MACE-MPA-0 (machine-learned potential) predicts that Ba2Y2O5 (space group C2/m) has an average volume per atom of 18.0 Å³ per atom.
vdW-DF predicts that Cu2VSe2S2 (space group Cmm2) has a calculated VBM–CBM gap of 0.00 eV.
r2SCAN predicts that a (110) film of WRh8 (about 11 Å thick ({100} on the underlying cubic axes)) has an E_vac − EF of 4.80 eV.
PET-OMat-S (machine-learned potential) gives MnPtRh3 (space group P2_1/m, No. 11) (remark: not the ground state) a lowest ω_opt(Γ) (< 0 if imaginary) of 115.3 cm-1.
PBEsol predicts that HfMgNiZn(110) surface (space group F-43m, No. 216) (6.7 Å film) has an E_vac − EF of 4.11 eV.
PET-OMAD-S (machine-learned potential) gives ordered W0.5Mo0.5Al (space group P4mm, No. 99) an elastic tensor component C44 of 122.2 GPa, a VRH Poisson's ratio of 0.302, a polycrystalline longitudinal sound velocity of 5.565 km/s, an aggregate shear-wave velocity VS of 2.963 km/s and a Debye characteristic temperature from elastic data of 399.0 K.
MS0 predicts that Br6IrNaRb2(11-20) surface (space group P-3m1, No. 164) (11.0 Å film) has an electron affinity of 3.47 eV.
HISS+SOC predicts that a thin (10-10)-oriented layer of AlSr (about 12 Å thick, with Zn for the outermost Al) has a calculated VBM–CBM gap of 0.00 eV.
r²SCAN+D3(BJ) gives Ga substituting for Si in Zr5Sn3Si (space group P63/mcm) (1 in 4) a DOS within ~0.4 eV of EF of 0.562 states/eV per atom.
r²SCAN+rVV10+SOC gives I_S in In3SSe2 (space group C2/m, No. 12) (1 in 6) (remark: doubtful: it includes the strain energy of another functional's geometry) a substitutional energy of 1.03 eV.
PET-MAD-S 1.6 (machine-learned potential) gives CaMg2Zn9 (space group C2/m, No. 12) a bulk modulus B of 64 GPa.
PBEsol predicts that the (100) surface of Ti2Ag (space group I4/mmm) (5.8 Å film) has a DOS within ~0.2 eV of EF of 1.593 states/eV per atom.
r2SCAN predicts that neutral Bi_Cu in BaBiCu (space group P-6m2, No. 187) (24-atom cell) has an average displacement of first-nearest-neighbor atoms away from the defect site of 0.384 Å and a largest displacement of a host atom of 0.384 Å.
r2SCAN gives Ga8P2As3Sb3 (space group Pm) a lattice parameter a of 8.209 Å, a b-axis length of 4.096 Å and a unit cell dimension c of 11.56 Å.
HSE06 gives Ca5Mg4Y(101) surface (space group P4/mmm, No. 123) (11.4 Å film) (remark: doubtful: it includes the strain energy of another functional's geometry) a surface energy γ of 0.66 J/m2.
vdW-DF2 gives ordered InTe0.5Se0.5 (space group P6_3mc, No. 186) a lowest ω_opt(Γ) (< 0 if imaginary) of 12.43 cm-1.
PBEsol predicts that Hg2U(10-10) surface (space group P6/mmm, No. 191) (8.8 Å film) has an average nearest-neighbor distance of 2.950 Å, a film thickness t from the outermost nuclear positions of 7.544 Å and a minimum atomic pair distance r_min of 2.950 Å.
PBEsol gives Li2UTe3 (space group C2/m) a magnetization M of 0.33 μ_B/atom.
HSE06 gives neutral Va_Sc (8-fold site) in Mg5Sc3 (space group Cmmm, No. 65) (32-atom cell) a DOS within ~0.4 eV of EF of 0.671 states/eV per atom.
r²SCAN+SOC predicts that a neutral P vacancy (site 1 of 2) in Y8P3S4 (space group C2/m) (30-atom cell) has a DOS within ~0.4 eV of EF of 0.405 states/eV per atom.
HSE06 gives neutral Va_Ga (4-fold site) in ordered LaPd2Ga1.5Al0.5 (space group P-4m2, No. 115) (30-atom cell) a DOS within ~0.4 eV of EF of 0.562 states/eV per atom.
r2SCAN gives Cu_Au in AgAu2InMg2Y3 (space group Cm, No. 8) (1 in 6) a DOS within ~0.4 eV of EF of 0.632 states/eV per atom.
HSE06+D3 predicts that AgI6NaTe (space group R3, No. 146) has a density ρ of 4.915 g/cc, an average nearest-neighbor distance of 2.971 Å, a lattice parameter a of 7.579 Å, a unit cell dimension c of 20.78 Å, an average distance between Ag and its 6 nearest neighbours of 3.089 Å and an average distance between Na and its 6 nearest neighbours of 3.178 Å.
LDA predicts that neutral Va_Sc in Mg7Sc (space group I4/mmm, No. 139) (72-atom cell, Mg-rich) (remark: doubtful: it includes the strain energy of another functional's geometry) has a formation energy of 1.20 eV.
PBEsol+D3(BJ) predicts that Ba2Bi2O2Te3 (space group C2/m, No. 12) has a calculated VBM–CBM gap of 1.15 eV.
r²SCAN+SOC gives Ge substituting for Si in Mg3Si2 (space group P4/mbm) (1 in 16) (remark: doubtful: it includes the strain energy of another functional's geometry) a substitutional energy of -0.25 eV.
SOGGA gives a neutral vanadium-on-Ni antisite (next to 12 Ni) in Ni7V (space group Fm-3m, No. 225) (32-atom cell) a DOS within ~0.4 eV of EF of 1.256 states/eV per atom, a spin polarization P close to the Fermi level of -9.39 %, a net spin magnetic moment per cell of 2.394 μB and a highest spin magnetic moment among all atomic sites of 0.384 μB.
PET-OMat-S (machine-learned potential) predicts that Ge substituting for Ni in FeNi2S4 (space group I41/amd) (1 in 8) has a substitutional energy of 0.48 eV.
r²SCAN0 predicts that neutral Va_Se (site 5 of 5) in Cd5HgSe5Te (space group Cm, No. 8) (36-atom cell) has a calculated largest energy gap near the Fermi level of 2.526 eV and a calculated HOMO-LUMO energy gap ΔEHL of 2.526 eV.
HISS gives TeZr3(110) surface (space group P4/mmm, No. 123) (7.8 Å film) a calculated VBM–CBM gap of 0.00 eV.
r²SCAN+SOC gives Ga_Mg in ordered Mg0.5Zn0.5Ag (space group Fm-3m, No. 225) (1 in 8) a substitutional energy of 0.59 eV.
r2SCAN gives AuCu2Pd2 (space group Cmcm, No. 63) an average distance between Pd and its 12 nearest neighbours of 2.730 Å.